Simulation summary

According to r2SCAN with independent particles and r2SCAN's gap, at long wavelengths, rhombohedral NaAsF₆ (gap: own, wavelength: 589, thickness: 500) has an independent-particle refractive index in the long-wavelength limit of 1.40 and an independent-particle birefringence Δn in the long-wavelength limit of 0.000.